DFT results

LaHfPd2 (space group P4/mmm) / MACE-MPA-0 (machine-learned potential) / bulk modulus 76 GPa
CaYPtGa (space group Amm2, orthorhombic) / PBEsol / bulk modulus 67 GPa
Ir3PtCu4 (space group P4/mmm) / PBEsol / bulk modulus 253 GPa
Sr2CuO2I (space group R-3m, rhombohedral) / PBEsol / bulk modulus 50 GPa
half-Heusler TiIrAs (space group F-43m, cubic) / PBEsol / bulk modulus 187 GPa
CdHg5S2Te4 (space group P3m1, trigonal) / PBEsol / bulk modulus 45 GPa
ordered WTaSi3.5Ge0.5 (space group I4mm, tetragonal) / PBEsol / bulk modulus 208 GPa
ordered CsMg0.5Cd0.5Br3 (space group Fm-3m, cubic) / PET-MAD-S 1.6 (machine-learned potential) / bulk modulus 27 GPa
ordered Ba0.5Sr0.5FeN3 (space group Fm-3m, cubic) / r²SCAN (remark: doubtful) / bulk modulus 129 GPa
Ta5Mo (space group Cmmm, orthorhombic) / EAM (force field) / bulk modulus 202 GPa
Ti6Ga2O (space group Fm-3m, cubic) / LDA / bulk modulus 160 GPa
CdLaYAl (space group F-43m) / PBEsol / bulk modulus 59 GPa
ordered K1.5Rb0.5CuSb (space group Pm, monoclinic) / r²SCAN / bulk modulus 19 GPa
ordered Nb4Al0.5Ga0.5Ge (space group P422, tetragonal) / PET-MAD-S 1.6 (machine-learned potential) / bulk modulus 161 GPa
ordered Cs2MgSn0.5Si0.5 (space group Amm2, orthorhombic) / PET-OMat-S (machine-learned potential) / bulk modulus 11 GPa
ReSSe (space group P3m1) / rVV10 / bulk modulus 37 GPa